{"compound": "CH3C adsorbed on the Co (0001) facet", "method": "rev-vdW-DF2", "remark": "this method missed its lab check", "energy of formation from CH4(g) and H2(g) [eV]": 1.32}
{"compound": "Si(111), with one Cl on each top Si atom", "system": "C atom (in C2H6Al; bonded to 3 H and Al; one of 2 alike) of reacted AlMe3 (split into C2H6AlCl (with Cl from the slab, with no bond to the surface) and CH3 (on Si)), coverage 0.87 per nm²", "method": "r²SCAN ΔSCF on r²SCAN+rVV10 geometries", "remark": "not checked against measurements; other products may be lower", "C 1s binding energy shift relative to C bonded to 3 H and Al in gas-phase trimethylaluminum [eV]": -0.77, "initial-state shift ΔE_init(C 1s) relative to C bonded to 3 H and Al in a free AlMe3 molecule [eV]": 0.44, "final-state (screening) part of the C 1s shift (relative to C bonded to 3 H and Al in gaseous AlMe3) [eV]": -1.21}
{"compound": "interstitial Cl in a non-crystalline In-Ga-Zn mixed oxide (In:Ga:Zn = 1:2:1 by moles of metal)", "system": "mean over sites, Fermi level at the conduction band minimum, against ½Cl2", "method": "r2SCAN", "remark": "a learned potential made the glass; not checked against measurements", "formation energy in charge state -1 [eV]": -1.02}
{"compound": "the reaction Al(CH3)2Cl* + CuI* → Al(CH3)2ClI* + Cu* on Al-terminated θ-CuAl2(001)", "method": "harmonic transition-state theory on RPBE//rev-vdW-DF2", "remark": "only an estimate, as no saddle converged", "log10 of the forward reaction rate per site in s⁻¹ at unit coverages and 200 °C": 2.6, "log10 of the forward reaction rate per site in s⁻¹ at unit coverages and 300 °C": 4.1, "log10 of the forward reaction rate per site in s⁻¹ at unit coverages and 400 °C": 5.1}
{"compound": "N-doped amorphous In-Ga-O (one N_O, In:Ga = 2:1)", "system": "average over sites", "method": "DD-PBE0", "remark": "a learned potential made the glass; not checked against measurements, and a related check on crystals missed; a single hole may be bound too weakly", "donor level (+1/0) below Ec [eV]": 0.90, "acceptor level (0/-1) below Ec [eV]": 0.89, "donor level (+1/0) above Ev [eV]": 2.33, "acceptor level (0/-1) above Ev [eV]": 2.34}
{"compound": "Al2O3/GaN(0001)", "system": "Al atom (bonded to 4 O at 1.73 to 1.81 Å; 1.8 Å from the defect's centre; 1.5 Å into the amorphous Al2O3 from the interface at the Ga face (0001) of GaN) at an O vacancy (charge +2; 2.7 Å into the amorphous Al2O3 from the interface at the Ga face (0001) of GaN) in a stack", "method": "PBEsol ΔSCF on HSE06 geometries", "remark": "atoms' shifts narrowly missed their lab check; one small model of the interface; the glass has partly ordered; includes a wider rearrangement of the stack; atoms move off their sites; the frozen core made Al's shifts 12% off in test molecules", "Al 2p BE shift vs. the same atom without the defect [eV]": 0.23, "initial-state contribution to the Al 2p core-level shift relative to the same atom without the defect [eV]": 0.27, "contribution of final-state screening to the aluminum 2p XPS shift compared with the same atom without the defect [eV]": -0.04}
{"compound": "neutral Si atom interacting with a neutral Cr atom in vacuum", "system": "lowest state found, a positive value means Cr is the positive end of the dipole", "method": "scalar-relativistic r²SCAN", "dipole moment at a separation of 0.15 Å [D]": -0.75, "dipole moment at a separation of 0.2 Å [D]": -0.48, "dipole moment at a separation of 0.25 Å [D]": -1.06, "dipole moment at a separation of 0.3 Å [D]": 1.01, "dipole moment at a separation of 0.35 Å [D]": 6.54, "dipole moment at a separation of 0.4 Å [D]": 6.17}
{"compound": "non-crystalline HfO2", "system": "reaction Hf-O + HCl → Hf-Cl + H-O of one molecule with one Hf-O bond, at one 2.21 Å bond picked for a low transition state, with the attacked Hf bonded to 7 O, and the leaving O to 3 Hf at angles of 93° and 122° to the bond, before the molecule comes", "method": "r²SCAN+rVV10", "remark": "a learned potential made the glass", "atoms-in-molecules (AIM) charge on the Hf undergoing attack [e]": 2.66, "Bader effective charge of the departing O atom [e]": -1.29}
{"compound": "3-atom Ta cluster on α-cristobalite SiO2(101) at 4.9 F nm⁻²", "system": "putative global minimum, unreacted with the surface", "method": "r²SCAN+rVV10", "remark": "this method missed its lab check; an atom lies within the surface; rests on an intact structure that is metastable against reacting with the surface; the flat form isn't level", "E_detach (one atom to an isolated adatom) [eV]": 5.63}
{"compound": "interstitial hydrogen in low-density amorphous InGaZnO4 (5.53 g/cm³)", "method": "HSE06", "remark": "a learned potential made the glass; not checked against measurements; the RPA puts such levels lower in energy", "standard deviation among samples of the +1/-1 charge-state transition level, taking the energetically most favourable site for each charge and only hydridic H at charge -1 [eV]": 0.10}
{"compound": "bixbyite In2O3", "space_group": "Ia-3", "system": "vacancy of In, charge 0, spin 1/2, on the In site with 6 O at a mean 2.19 Å, about C2 symmetry, nucleus: In with 6 O at 2.07 to 2.28 Å, 4.43 Å from the atom with the most spin, mean of 2 alike", "method": "r²SCAN on HSE06 geometries", "remark": "the isotropic part lacks core polarization", "¹¹⁵In isotropic hyperfine constant [MHz]": -3.79, "¹¹⁵In dipolar hyperfine coupling T (A∥ = A_iso + 2T) [MHz]": 0.15}
{"compound": "prereaction complex for Si(OCH3)3(CH2CH2CH3)(g) + SiH(OSiH3)3(g) → SiH(OCH3)2(CH2CH2CH3)(g) + Si(OCH3)(OSiH3)3(g)", "system": "singlet; second reactant: a molecular model of a hydride; surface modeled: silica", "method": "ωB97M-V//ωB97X-D3(BJ)", "remark": "not checked against measurements", "enthalpy at 298 K with respect to the infinitely separated reactants [kJ/mol]": -36.6}
{"compound": "single Re atom on freestanding monolayer 1H-MoS2 with a V_Mo defect", "method": "RPBE on r²SCAN+rVV10 geometries", "remark": "the same calculation in r2SCAN+rVV10 missed its lab check; a second code binds it more weakly", "binding energy at the most stable site, relative to the free atom (positive = bound) [eV]": 12.03}
{"compound": "threefold-coordinated Si atom bonded to two N and one O, close to the Si2N2O/Si(001) interface", "system": "3.4 Å into the amorphous Si2N2O from interface 2, total charge 0, reaction: Si-F + H2O → Si-OH + HF", "method": "r²SCAN+rVV10", "remark": "one path at one site in one model; the end differs between HSE06 and r2SCAN; not checked against measurements", "Ea,rev [eV]": 0.06, "energy of reaction (final minus initial state) [eV]": 1.41}
{"compound": "Si0.5Ge0.5(001) 2×1, Cl-covered, strained to Si, −2.0%", "system": "reaction SiCl2(g) + Cl* → SiCl3* (insertion in a surface bond) at a surface Si atom, 2.36 nm² surface cell", "method": "ωB97M-V//r²SCAN+rVV10", "remark": "not checked against measurements; one random arrangement of the alloy", "E_ads of the unreacted molecule (negative = bound) [eV]": -0.33, "overall reaction energy, from the separated reactants to the product [eV]": -1.53}
{"compound": "MoBr4 adsorbed on the (110) facet of tetragonal-phase MoSi2 terminated by molybdenum and silicon", "method": "detailed balance with unit sticking on optB88-vdW//rev-vdW-DF2", "remark": "the same calculation in rev-vdW-DF2 missed its lab check on binding energies", "base-10 logarithm of the desorption rate constant in s⁻¹ at 200 °C": -37.3, "base-10 logarithm of the desorption rate constant in s⁻¹ at 300 °C": -27.6, "base-10 logarithm of the desorption rate constant in s⁻¹ at 400 °C": -20.8}
{"compound": "wurtzite beryllium oxide", "system": "F interstitial, defect charge -1, conc. 1E20 cm-3, w/o free-carrier scattering, directional avg.", "method": "PBEsol (partly with r²SCAN force constants) + T-matrix and Boltzmann transport", "remark": "the same calculation in r2SCAN missed its lab check on dopants that give free carriers; the defect's scattering is probably a little low", "300 K lattice thermal conductivity with phonon MFPs boundary-limited to 20 nm [W/(m K)]": 38.0, "300 K lattice thermal conductivity with phonon MFPs boundary-limited to 100 nm [W/(m K)]": 72.5, "300 K lattice thermal conductivity with phonon MFPs boundary-limited to 1000 nm [W/(m K)]": 113}
{"compound": "Heusler AlCu2Sc", "system": "J ∥ [110] on (001), single crystal, Fuchs-Sondheimer-type diffuse surfaces with p = 0", "method": "r²SCAN + a Boltzmann size-effect model", "remark": "not checked against measurements; its bulk resistivity comes from a calculation that missed its lab check", "resistivity at 295 K for a film thickness of 5 nm [μΩ·cm]": 20.9, "resistivity at 295 K for a film thickness of 10 nm [μΩ·cm]": 17.2, "resistivity at 295 K for a film thickness of 20 nm [μΩ·cm]": 15.2}
{"compound": "a-InZnO (In:Zn = 1:1)", "system": "36 In atoms, defect-free, melt-quenched sample 3", "method": "r2SCAN", "remark": "such values missed their lab check, which had only other elements; a learned potential made the glass", "avg. ¹¹⁵In QCC magnitude (C_Q, all sites) [MHz]": 196, "average absolute nuclear quadrupole coupling constant (C_Q) of ¹¹⁵In for the 15 sites with 5-fold oxygen coordination [MHz]": 220, "average absolute nuclear quadrupole coupling constant (C_Q) of ¹¹⁵In for the 21 sites with 6-fold oxygen coordination [MHz]": 179}
{"compound": "gas-phase reaction NbF5 → NbF4 + F", "method": "a collision-limit estimate on ωB97M(2)//PBE0-D3(BJ) with Lindemann falloff", "remark": "not checked against measurements", "log10(k_max / s⁻¹) at 300 °C in 100 Pa N2, with k_max an upper bound on the rate constant": -29.1}
{"compound": "(001)-oriented ferroelectric KNbO3 film (P4mm) sandwiched between short-circuited nickel-terminated NiAl(001) electrodes", "system": "tFE = 17 cation layers, NbO2-terminated, NiAl (CsCl type) strained to the FE lattice, sharp interfaces, single domain", "method": "PBEsol with a finer k-mesh on r²SCAN+rVV10 geometries", "remark": "the same calculation in r2SCAN+rVV10 missed its lab check; sensitive to the k-mesh; carriers spilled into the film in r2SCAN+rVV10, so barriers and fields reflect a pinned band edge, not the interface; includes any change in the interface's bonding", "ferroelectric modulation of the electron barrier height (polarisation away from minus towards the electrode) [eV]": 0.33}
{"compound": "gaseous AlMe2(OSiH3)", "system": "name: dimethyl(siloxo)aluminium", "method": "ωB97X-D3(BJ)", "zero-point energy EZP [eV]": 2.761}
{"compound": "β-Si3N4 (0001) surface with NH2 and NH densities of 6.0 and 6.0 nm⁻², respectively", "system": "reaction N-H* + SiMe3Cl → N-SiMe3* + HCl (first ligand exchange), 1.50 nm² surface cell", "method": "ωB97M-V//r²SCAN+rVV10", "remark": "not checked against measurements", "E_ads of the unreacted molecule (negative = bound) [eV]": -0.47, "overall reaction energy, from separated reactants to separated products [eV]": 0.27, "energy change from separated reactants to products still adsorbed on the surface [eV]": 0.15, "product desorption energy [eV]": 0.12}
{"compound": "amorphous Al2O3 with 7.2 OH per nm², carrying the product of Mo(C6H6)2 → Mo(C6H6)* + C6H6", "system": "reaction Mo(C6H6)* + H2 → Mo(H2)* + C6H6 (with the co-reactant's H-H bond parted), 1.11 nm² cell, gas at 10 Pa", "method": "transition-state theory on r²SCAN+rVV10", "remark": "not checked against measurements; a higher saddle may lie on the way; a lower path may exist; a spin crossing wasn't calculated; an upper limit; one patch of a glass that a learned potential made; the precursor's own reaction is doubtful; the products lie above the transition state; the slab has a lower form", "Arrhenius activation energy of the surface reaction starting from the adsorbed state at 250 °C [eV]": 0.63, "base-10 logarithm of the Arrhenius A factor for reaction from the adsorbed precursor state in s⁻¹ at 250 °C": 13.4, "log10(k/s⁻¹) from the adsorbed state at 250 °C": 7.4, "decadic logarithm of the reaction probability per incident molecule at 250 °C": -7.0}
{"compound": "SiH3OH adsorbed on Mo(111)", "method": "rev-vdW-DF2", "nearest surface Mo distance from adsorbate O [Å]": 2.25, "nearest surface Mo distance from adsorbate Si [Å]": 2.50, "nearest surface Mo distance from adsorbate H [Å]": 1.86, "intra-adsorbate O–H bond length [Å]": 0.97, "intra-adsorbate O–Si bond length [Å]": 1.76, "max. Si-H bond length (adsorbate) [Å]": 1.81}
{"compound": "an O vacancy with added 2 H near the interface of amorphous Al2O3 on β-Ga2O3(-201)", "system": "1.1 Å into the amorphous Al2O3 from interface 1", "method": "HISS", "remark": "one site in one model; the passivant doesn't stay bonded at the defect; a nearby site is lower; a lower state of another sort isn't counted; includes a wider rearrangement of the stack; its depth differs with its charge; the same calculation in HSE06 missed its lab check", "(+4/+2) charge transition level above the VBM of β-Ga2O3 [eV]": 2.51}
{"compound": "SrRuO3/t-BaTiO3 (P4mm)/SrRuO3 (001) junction with RuO2-terminated electrodes at zero bias (short circuit)", "system": "17 cation planes thick, ending in BaO, cubic perovskite SrRuO3 strained to fit the film, abrupt single-domain model, with Pb in place of all the outermost cations at its top interface, polarized toward the top interface", "method": "PBEsol on r²SCAN+rVV10 geometries", "remark": "not checked against measurements; sensitive to spin; a band edge may be pinned at the Fermi level; sensitive to spin in the reference capacitor", "change in electron barrier height at the top interface relative to the stoichiometric interface [eV]": 0.03}
{"compound": "a-In–Ga–Zn–O with cation ratio In:Ga:Zn = 1:3:2", "system": "O atom (bonded to 1 In and 2 Ga at 1.82 to 2.36 Å), defect-free, melt-quenched sample 4", "method": "LAK on r²SCAN geometries", "remark": "such values missed their lab check; a learned potential made the glass; the sign means little, as η is near 1", "electric quadrupole coupling constant C_Q of the O-17 nucleus [MHz]": -4.41}
{"compound": "electron-impact fragmentation of SiH3(OAc) gas into the cation SiH2(OAc)⁺ and the atomic anion H⁻", "method": "CCSD(T)//ωB97X-D3(BJ)", "remark": "not checked against measurements", "thermochemical reaction threshold ΔE(0 K) [eV]": 9.27}
{"compound": "bare Rh(111) slab", "system": "Ge atom (in GeH; bonded to H, and to 3 Rh of the surface) of reacted GeH4 (split into GeH (on Rh) and 3 × H (on Rh)), coverage 1.01 × 10¹⁴ cm⁻²", "method": "r²SCAN ΔSCF on r²SCAN+rVV10 geometries", "remark": "not checked against measurements; a 3p hole stands in for the 3d one; other products may be lower", "XPS chemical shift of Ge 3d5/2 vs. Ge bonded to 4 H in GeH4(g) (adsorbate-free surface work function added) [eV]": -2.85, "initial-state contribution to ΔCEBE(Ge 3d5/2) w.r.t. Ge bonded to 4 H in an isolated GeH4 molecule, with the work function φ of the adsorbate-free slab added [eV]": 1.02, "core-hole relaxation component of the germanium 3d5/2 binding energy shift relative to Ge bonded to 4 H in an isolated GeH4 molecule, vacuum-aligned by adding the work function of the adsorbate-free slab [eV]": -3.87}
{"compound": "gaseous Ti(OEt)2", "system": "name: diethoxotitanium", "method": "ωB97M-V//ωB97X-D3(BJ)", "Ti-centred 4s character of the orbital holding the additional electron in the structurally relaxed anion [%]": 61, "Ti-centred 3d character of the orbital holding the additional electron in the structurally relaxed anion [%]": 30, "contribution from outside the free atoms' occupied shells to the extra electron's orbital in the optimised anion [%]": 7, "root-mean-square radius of the excess electron's orbital at the optimized anion geometry [Å]": 2.5}
{"compound": "La on Zr's site in a stack of orthorhombic Hf0.5Zr0.5O2 between W(001) electrodes with 6.0 more O per nm²", "system": "7-fold O-coordinated site in o-Hf0.5Zr0.5O2, 8.0 Å from the outer electrode plane at interface 1, 7.5×10¹³ cm⁻²", "method": "LAK", "remark": "one site in one model", "formal charge state of the defect at the electrode's EF [e]": -1, "ΔN_Bader of the electrode due to the defect (positive for electrons gained)": -0.42, "Bader charge on La [e]": 2.18}